Calculated properties

At the ωB97M-V/SMD//B3LYP-D4 level, the reaction in water with H2O and Si(OH)3(OGe(OH)3) as reactants and Si(OH)4 and Ge(OH)4 as products (1 M undissociated species in pure water, implicit solvent only) (remark: checked against only a few measurements) shows a Gibbs energy of reaction at 25 °C of -4.6 kJ/mol and an electronic energy of reaction of 15.2 kJ/mol. According to ωB97M-V/SMD//B3LYP-D4, CH3C(O)OOH + SiH(GeH3)3 → CH3COOH + Si(OH)(GeH3)3 (in water) (1 M undissociated species in pure water, implicit solvent only) (remark: checked against only a few measurements) has a Gibbs energy of reaction at 25 °C of -400.2 kJ/mol and an electronic energy of reaction of -406.8 kJ/mol. According to DLPNO-CCSD(T)/CBS//B3LYP-D4 plus ωB97M-V/SMD solvation, the reaction Ta(O)(OH)2(OTa(O)(OH)2) + H2O = 2 Ta(O)(OH)3 in aqueous medium (1 M undissociated species in pure water, implicit solvent only) (remark: checked against only a few measurements) has a Gibbs energy of reaction at 25 °C of 13.6 kJ/mol. At the r2SCAN-D4/SMD//B3LYP-D4 level, the aqueous reaction H3PO4 + H8O6Si4 (SMILES O[Si]1(O)O[SiH2]O[SiH2]O[SiH2]O1) → Si(OH)2(OP(O)(OH)2)(OSiH2OSiH2OSiH2OH) (undissociated molecules at 1 mol/L in pure water, no explicit solvent) (remark: checked against only a few measurements) shows a Gibbs energy of reaction at 25 °C of 19.2 kJ/mol. At the ωB97M-V/SMD//B3LYP-D4 level, H2O + GaCl2(NH2)(H2O) → NH3 + GaCl2(OH)(H2O) (in water) (1 M undissociated species in pure water, implicit solvent only) (remark: checked against only a few measurements) shows a Gibbs energy of reaction at 25 °C of 48.6 kJ/mol and an electronic energy of reaction of 62.2 kJ/mol. At the ωB97M-V/C-PCM//B3LYP-D4 level, H2O + Si(OH)(GeH3)(SiH3)2 → Si(OH)2(GeH3)(SiH3) + SiH4 (in water) (1 M undissociated species in pure water, implicit solvent only) (remark: checked against only a few measurements) shows a Gibbs energy of reaction at 25 °C of -105.8 kJ/mol. At the r2SCAN-D4/SMD//B3LYP-D4 level, the aqueous reaction H2SO4 + Si(OH)4 → H2O + Si(OH)3(OS(O)2(OH)) (undissociated molecules at 1 mol/L in pure water, no explicit solvent) (remark: checked against only a few measurements) shows a Gibbs energy of reaction at 25 °C of 15.1 kJ/mol. According to DLPNO-CCSD(T)/CBS//B3LYP-D4 plus ωB97M-V/SMD solvation, the aqueous reaction H2O2 + Sn(OH)3(NHSn(OH)3) → Sn(OH)3(OOH) + Sn(OH)3(NH2) (undissociated molecules at 1 mol/L in pure water, no explicit solvent) (remark: checked against only a few measurements) has a Gibbs energy of reaction at 25 °C of 5.2 kJ/mol. At the LC-ωPBE-D3(BJ)/SMD//B3LYP-D4 level, the aqueous reaction H2O + H8O6Si4 (SMILES O[Si]1(O)O[SiH2]O[SiH2]O[SiH2]O1) → Si(OH)3(OSiH2OSiH2OSiH2OH) (1 M undissociated species in pure water, implicit solvent only) (remark: checked against only a few measurements) shows a Gibbs energy of reaction at 25 °C of 29.2 kJ/mol. At the PBE0-D3(BJ)/SMD//B3LYP-D4 level, the aqueous reaction HF + SiCl(OH)2(OSiH3) → HCl + SiF(OH)2(OSiH3) (undissociated molecules at 1 mol/L in pure water, no explicit solvent) (remark: checked against only a few measurements; the continuum hydrates HF too weakly) shows a Gibbs energy of reaction at 25 °C of -38.0 kJ/mol. According to LC-ωPBE-D3(BJ)/SMD//B3LYP-D4, the aqueous reaction CH3C(O)OOH + SiH(OH)2(SiH3) → CH3COOH + Si(OH)3(SiH3) (undissociated molecules at 1 mol/L in pure water, no explicit solvent) (remark: checked against only a few measurements) has a Gibbs energy of reaction at 25 °C of -453.2 kJ/mol. At the PBE0-D3(BJ)/SMD//B3LYP-D4 level, the aqueous reaction CH3C(O)OOH + SiH3(GeH3) → CH3COOH + SiH2(OH)(GeH3) (undissociated molecules at 1 mol/L in pure water, no explicit solvent) (remark: checked against only a few measurements) shows a Gibbs energy of reaction at 25 °C of -401.9 kJ/mol. According to LC-ωPBE-D3(BJ)/SMD//B3LYP-D4, the aqueous reaction HF + Sc(OH)2(OSc(OH)2(H2O))(H2O) → ScF(OH)2(H2O) + Sc(OH)3(H2O) (undissociated molecules at 1 mol/L in pure water, no explicit solvent) (remark: checked against only a few measurements; the continuum hydrates HF too weakly) has a Gibbs energy of reaction at 25 °C of -29.9 kJ/mol. At the DLPNO-CCSD(T)/CBS//B3LYP-D4 plus ωB97M-V/SMD solvation level, the aqueous reaction H3PO4 + Si(OH)3(OSiF(OH)2) → SiF(OH)2(OP(O)(OH)2) + Si(OH)4 (1 M undissociated species in pure water, implicit solvent only) (remark: checked against only a few measurements) shows a Gibbs energy of reaction at 25 °C of 15.6 kJ/mol. At the PBE0-D3(BJ)/SMD//B3LYP-D4 level, H3PO4 + SiH3(NHSiH3) → SiH3(NH2) + P(O)(OH)2(OSiH3) (in water) (1 M undissociated species in pure water, implicit solvent only) (remark: checked against only a few measurements) shows a Gibbs energy of reaction at 25 °C of -24.1 kJ/mol. At the ωB97M-V/SMD//B3LYP-D4 level, Br2 + In(OH)2(AsH2)(H2O) → AsH2Br + InBr(OH)2(H2O) (in water) (1 M undissociated species in pure water, implicit solvent only) (remark: checked against only a few measurements) shows a Gibbs energy of reaction at 25 °C of -207.6 kJ/mol and an electronic energy of reaction of -205.4 kJ/mol.